With rev-vdW-DF2, we obtain for the formation of 2 OH* from H2O2* on Ir(111) at a precoverage of 2.9 PF3 nm⁻² (1.03 nm² cell) (remark: this method missed its lab check on clean surfaces' barriers; any barrier to entering the layer is left out) a TS energy vs. gas-phase reactant of -0.64 eV.

With rev-vdW-DF2, we obtain for the reaction Ru(PhEt)(chd)* → Ru(cyclo[C(CH2CH2)CHCHCHCHCH])(chd)* + H* on Ru(10-15) precovered with 5.9 O per nm² (1.69 nm² cell, PhEt: ethylbenzene, chd: 1,3-cyclohexadiene) (remark: this method missed its lab check on clean surfaces' barriers; the layer rearranges into a higher form than its reference, and a lower one may exist; the search may have missed a lower arrangement of the layer) a TS energy vs. gas-phase reactant of -2.66 eV.

Calculations on the reaction Ni(dmap)2* → Ni(dmap)* + dmap* on Ni/Si-terminated NiSi(111) precovered with 3.9 I per nm² (1.54 nm² cell, dmap: 1-dimethylamino-2-propoxide) with optB88-vdW//rev-vdW-DF2 (remark: the same calculation in rev-vdW-DF2 missed its lab check on clean surfaces' barriers; any barrier to entering the layer is left out) yield a TS energy vs. gas-phase reactant of -3.71 eV.

With r2SCAN+rVV10//rev-vdW-DF2, we obtain for the reaction Mo(CH2CHCH2)Cp(CO)2* → Mo(cyclo[CCHCHCHCH])(CH2CHCH2)(CO)2* + H* on Mo(110) precovered with 4.6 O per nm² (1.75 nm² cell) (remark: the same calculation in rev-vdW-DF2 missed its lab check on clean surfaces' barriers; the barrier may be too high, as the path starts above the reactants' lowest state; any barrier to entering the layer is left out) a TS energy vs. gas-phase reactant of -3.86 eV.

Calculations on the reaction RhH(PF3)4* → RhH(PF3)3* + PF3* on Rh(111) precovered with 7.6 H per nm² (1.57 nm² cell) with RPBE//rev-vdW-DF2 yield a TS energy vs. gas-phase reactant of 1.19 eV.